rev-vdW-DF2//r2SCAN+rVV10 predicts that the reaction O-H* + Hf(NO3)4 → O-Hf(NO3)3* + HNO3 at a full inhibitor layer of aniline (bound by aniline + OH* → C6H6N* + H2O; 4.2 per nm²) on a-HfO2 (6.7 OH/nm²) (1.19 nm² cell) (remark: not checked against measurements; a surface atom is drawn up, over an unknown barrier; one patch of a glass that a learned potential made) has a reaction energy (from the separated reactants to the separated products) of 2.16 eV.

r2SCAN+rVV10 gives the reaction Ru(acac)2(CO)2 → Ru(acac)2(CO)* + CO (Ru(acac)2(CO)2 = bis(acetylacetonato)dicarbonylruthenium) on amorphous Si3N4 with 4.3 NH2 and 4.3 NH per nm² (2.33 nm² cell) (remark: not checked against measurements; its edge-sharing tetrahedra may be unusually reactive; one patch of a glass that a learned potential made; the slab has a lower form) a reaction energy (from the separated reactants to the adsorbed products) of -0.17 eV, a reaction energy (from the separated reactants to the separated products) of 0.08 eV and a desorption energy of the gaseous product of 0.26 eV.

optB88-vdW//r2SCAN+rVV10 gives the reaction O-[C8H11O2Si]* + MoCl5 → O-MoCl4* + [C8H11O2Si]Cl at a full inhibitor layer of trimethoxy(phenyl)silane (bound by SiPh(OMe)3 + H* → SiC8H11O2* + CH4O; 1.8 per nm²), less one molecule per cell, on a-Al2O3 (7.2 OH/nm²) (1.11 nm² cell) (remark: not checked against measurements; one patch of a glass that a learned potential made; the slab has a lower form) a reaction energy (from the separated reactants to the adsorbed products) of -2.25 eV and a reaction energy (from the separated reactants to the separated products) of -0.18 eV.

rev-vdW-DF2//r2SCAN+rVV10 gives the reaction MoO2Cl2 → MoOCl2* + O* at a full inhibitor layer of hexanethiol (bound by HexSH → C6H13S* + ½ H2; 5.9 per nm²), less one molecule per cell, on bare (110) face of molybdenum (1.54 nm² cell) (remark: not checked against measurements; the inhibitors move aside, over an unknown barrier; the reference layer relaxed to a lower form) a reaction energy (from the separated reactants to the adsorbed products) of -3.65 eV.

HSE06-D3(BJ)//r2SCAN+rVV10 predicts that the reaction Ge-H* + Ru(tmm)(CO)3 → Ge-Ru(CO)3(tmm·H)* (Ru(tmm)(CO)3 = tricarbonyl(trimethylenemethane)ruthenium) at a full inhibitor layer of (dimethylamino)trimethylsilane (bound by SiMe3(NMe2) + H* → SiC3H9* + C2H7N; 3.3 per nm²), less one molecule per cell, on Si0.5Ge0.5(100) with OH on each dimer's Si and H on its Ge, on alternate sides of the row (1.22 nm² cell) (remark: not checked against measurements; one random arrangement of the alloy) has a reaction energy (from the separated reactants to the adsorbed products) of 0.62 eV.

optB88-vdW//r2SCAN+rVV10 gives the reaction [C8H20NSi]* + Ru(EtCp)2 → EtCp* + [C8H20NSi]Ru(EtCp)* (Ru(EtCp)2 = bis(ethylcyclopentadienyl)ruthenium) at a full inhibitor layer of butyl(dimethylamino)dimethylsilane (bound by SiMe2(nBu)(NMe2) → SiC8H20N* + ½ H2; 1.3 per nm²) on bare (111) face of copper (1.48 nm² cell) (remark: not checked against measurements) a reaction energy (from the separated reactants to the adsorbed products) of 1.51 eV.

rev-vdW-DF2//r2SCAN+rVV10 predicts that the reaction [C6H5N]H* + HfCl4 → [C6H5N]HfCl3* + HCl at a full inhibitor layer of aniline (bound by aniline → C6H6N* + H*; 3.6 per nm²) on bare Si-Co-Si-terminated CoSi2(111) surface (1.10 nm² cell) (remark: not checked against measurements; other bonds change too) has a reaction energy (from the separated reactants to the separated products) of 0.68 eV.

rev-vdW-DF2//r2SCAN+rVV10 predicts that the reaction O-[C3H9Si]* + Al(iBu)3 → O-Al(iBu)2* + [C3H9Si]iBu (Al(iBu)3 = triisobutylaluminium) at a full inhibitor layer of (dimethylamino)trimethylsilane (bound by SiMe3(NMe2) + H* → SiC3H9* + C2H7N; 2.8 per nm²), less one molecule per cell, on a-SiO2 (4.1 OH/nm²) (1.45 nm² cell) (remark: not checked against measurements; includes a rearrangement of the surface; one patch of a glass that a learned potential made; the slab has a lower form) has a reaction energy (from the separated reactants to the adsorbed products) of -0.74 eV and a reaction energy (from the separated reactants to the separated products) of -0.98 eV.

optB88-vdW//r2SCAN+rVV10 gives the reaction Ru(chd)(CO)3 → Ru(chd)(CO)2* + CO* (Ru(chd)(CO)3 = tricarbonyl(1,3-cyclohexadiene)ruthenium) at a full inhibitor layer of 3-hexyne (bound by hexyne → C6H9* + ½ H2; 2.8 per nm²), less one molecule per cell, on bare TiN(100) surface (1.78 nm² cell) (remark: not checked against measurements) a reaction energy (from the separated reactants to the adsorbed products) of -0.25 eV.

ωB97M-V//r2SCAN+rVV10 gives the reaction O-H* + Ru(cymene)(chd) → O-Ru(cymene)(chd·H)* (Ru(cymene)(chd) = (1,3-cyclohexadiene)(p-cymene)ruthenium) on monoclinic ZrO2(-111), hydroxylated (4.5 bridging OH per nm²) (1.33 nm² cell) (remark: not checked against measurements) a reaction energy (from the separated reactants to the adsorbed products) of -0.29 eV.

rev-vdW-DF2//r2SCAN+rVV10 gives the reaction [C4H9O3P]H* + Ru(EtCp)2 → [C4H9O3P]Ru(EtCp)* + EtCpH (Ru(EtCp)2 = bis(ethylcyclopentadienyl)ruthenium) at a full inhibitor layer of butylphosphonic acid (bound by BuPO3H2 + OH* → PC4H10O3* + H2O; 3.4 per nm²) on native oxide of molybdenum, modeled as amorphous MoO3 with 4.1 OH per nm² (1.46 nm² cell) (remark: not checked against measurements; a structure isn't fully relaxed; may be too low, as electrons probably enter the slab's coarsely sampled conduction band; one patch of a glass that a learned potential made) a reaction energy (from the separated reactants to the adsorbed products) of 0.66 eV.

rev-vdW-DF2//r2SCAN+rVV10 predicts that the reaction [C4H9S]* + Ru(tmm)(CO)3 → [C4H9S]Ru(tmm)(CO)2* + CO (Ru(tmm)(CO)3 = tricarbonyl(trimethylenemethane)ruthenium) at a full inhibitor layer of butanethiol (bound by BuSH + OH* → C4H9S* + H2O; 5.8 per nm²), less one molecule per cell, on La2O3(0001) (hexagonal, hydroxylated, 10.0 OH/nm²) (1.20 nm² cell) (remark: not checked against measurements; other bonds change too; the slab has a lower form; the surface has many forms, and lower ones may exist) has a reaction energy (from the separated reactants to the adsorbed products) of 2.09 eV and a reaction energy (from the separated reactants to the separated products) of 2.11 eV.